With rev-vdW-DF2, we obtain for Mo((CH3)3CN)2(N(CH3)2)2 adsorbed on Si-terminated hexagonal MoSi2(10-11) (remark: this method missed its lab check; some starts fell apart, so it may be short-lived) an energy of adsorption (negative = exothermic) of -2.34 eV and a formation energy referenced to solid Mo and gas-phase CH₄, NH₃ and H₂ of 8.18 eV.

Calculations on HCHO* on Rh(211) with RPBE//rev-vdW-DF2 (remark: the same calculation in rev-vdW-DF2 missed its lab check) yield an energy of adsorption (negative = exothermic) of -0.83 eV and a formation energy E_f with respect to gaseous CH₄, H₂O and H₂ of 1.54 eV.

With rev-vdW-DF2//r2SCAN+rVV10, we obtain for RuCpEt(CO)2 adsorbed on amorphous SiO2 with 4.1 OH per nm² (coverage 0.69 per nm², intact) (remark: the same calculation in r2SCAN+rVV10 missed its lab check; one small patch, and a learned potential made the glass; the surface is metastable, as it has a lower form) an adsorption energy, defined as E(adsorbate/surface) − E(surface) − E(free adsorbate) of -0.85 eV.

With r2SCAN+rVV10, we obtain for HCl on clean amorphous InGaZnO₄ (coverage 0.86 per nm², intact) (remark: not checked against measurements; one small patch, and a learned potential made the glass; at best metastable, as a reacted form is lower in r2SCAN+rVV10) an adsorption energy, defined as E(adsorbate/surface) − E(surface) − E(free adsorbate) of -0.53 eV.

With rev-vdW-DF2//r2SCAN+rVV10, we obtain for H₂S adsorbed on fluorinated wurtzite ZnO(0001), with 5.6 bridging F per nm² (coverage 0.92 per nm², intact) (remark: not checked against measurements; the slab has an unscreened polarization field; at best metastable, as a reacted form is lower in r2SCAN+rVV10) an adsorption energy, defined as E(adsorbate/surface) − E(surface) − E(free adsorbate) of -0.74 eV.

Calculations on SiH2(NHtBu)2 adsorbed on Si0.5Ge0.5(100)-(2×1), with one H on each dimer atom (coverage 0.41 per nm², intact) with ωB97M-V//r2SCAN+rVV10 (remark: not checked against measurements; one random arrangement of the alloy) yield an adsorption energy, defined as E(adsorbate/surface) − E(surface) − E(free adsorbate) of -0.65 eV.

With HSE06-D3//r2SCAN+rVV10, we obtain for Hf(MeCp)2Me(OMe) adsorbed on amorphous Al2O3 with 7.2 OH per nm² (coverage 0.45 per nm², intact) (remark: not checked against measurements; one small patch, and a learned potential made the glass; the surface is metastable, as it has a lower form; a bond of the surface opens) an adsorption energy, defined as E(adsorbate/surface) − E(surface) − E(free adsorbate) of -1.60 eV.

With RPBE-D3//r2SCAN+rVV10, we obtain for atomic H adsorbed on a free monolayer of h-BN (coverage 0.74 per nm²) (remark: not checked against measurements) an adsorption energy, defined as E(adsorbate/surface) − E(surface) − E(free adsorbate) of -0.04 eV and an E(adsorbate/surface) − E(surface) − ½E(H₂) of 2.25 eV.

With RPBE//rev-vdW-DF2, we obtain for MoOI adsorbed on the Mo(110) surface precovered with 10.7 × 10^14 O atoms/cm² (1.12 nm² cell) (remark: the same calculation in rev-vdW-DF2 missed its lab check on clean surfaces; the layer rearranges into a higher form than its reference, and a lower one may exist; the layer has a lower arrangement that the search missed) an energy of adsorption (negative = exothermic) of -2.90 eV and an adsorption energy relative to that on the clean surface (positive = destabilized) of 2.01 eV.

Calculations on Ti(OMe)4 adsorbed on bare anatase TiO2(101) (coverage 0.86 per nm², intact) with HSE06-D3//r2SCAN+rVV10 (remark: not checked against measurements; counts from the monomer, though the vapour can be largely dimers) yield an adsorption energy, defined as E(adsorbate/surface) − E(surface) − E(free adsorbate) of -2.72 eV.

With RPBE-D3//r2SCAN+rVV10, we obtain for atomic nitrogen on hydrogen-terminated silicon (111) with one hydrogen per top-layer silicon atom (coverage 0.87 per nm²) (remark: not checked against measurements; at best metastable, as a reacted form is lower in r2SCAN+rVV10; a bond of the surface opens) an adsorption energy, defined as E(adsorbate/surface) − E(surface) − E(free adsorbate) of -3.81 eV and an E(adsorbate/surface) − E(surface) − ½E(N₂) of 1.25 eV.

With RPBE-D3//r2SCAN+rVV10, we obtain for SiHMe3 adsorbed on fluorinated monoclinic HfO2(-111), with 18.3 F per nm² (coverage 0.76 per nm², intact) (remark: not checked against measurements; the surface is metastable, as it has a lower form; a bond of the surface opens) an adsorption energy, defined as E(adsorbate/surface) − E(surface) − E(free adsorbate) of -0.66 eV.